DFT results

Task: estimate the LDA result for polar orthorhombic Hf$_{0.5}$Zr$_{0.5}$O$_2$ (space group Pca2_1) with 6.25% of the cations replaced by Sc and 3.12% of the anions replaced by H (at zero stress, single quasirandom Hf$_{15}$Zr$_{15}$Sc$_2$O$_{62}$H$_2$ supercell without domain walls, tensor axes: 1 long axis, 3 along P (P = 0 in fluorite)) (remark: not checked against measurements).
Answer: elastic constant C44 86 GPa, elastic constant C55 94 GPa and elastic constant C66 129 GPa

Task: estimate the HSE06 result for Ca,W-codoped polar orthorhombic Hf$_{0.5}$Zr$_{0.5}$O$_2$ (Pca2₁) with 3.12% Ca and 3.12% W on the cation sites (at zero stress, single quasirandom Hf$_{15}$Zr$_{15}$CaWO$_{64}$ supercell without domain walls, tensor axes: 1 long axis, 3 along P (P = 0 in fluorite)) (remark: not checked against measurements).
Answer: elastic constant C44 90 GPa, elastic constant C55 78 GPa and elastic constant C66 121 GPa

Q: What does r2SCAN+rVV10 give for Nd-doped polar orthorhombic ZrO$_2$ (Pca2₁) with Nd on 6.25% of cation sites and charge-compensating vacancies on 1.56% of O sites ((111)-oriented film, ε = -2% (biaxial), one Zr$_{30}$Nd$_2$O$_{63}$ special quasirandom structure, monodomain, x1 along the long cell axis, x3 along P referenced to fluorite) (remark: not checked against measurements)?
A: The elastic constant C44 is 78 GPa, the elastic constant C55 is 74 GPa and the elastic constant C66 is 108 GPa.

Q: What does r²SCAN give for Lu-doped polar orthorhombic HfO$_2$ (Pca2₁) with Lu on 6.25% of cation sites and charge-compensating vacancies on 1.56% of O sites ((001)-oriented film, ε = +2% (biaxial), one Hf$_{30}$Lu$_2$O$_{63}$ special quasirandom structure, monodomain, x1 along the long cell axis, x3 along P referenced to fluorite) (remark: not checked against measurements)?
A: The elastic constant C44 is 84 GPa, the elastic constant C55 is 59 GPa and the elastic constant C66 is 98 GPa.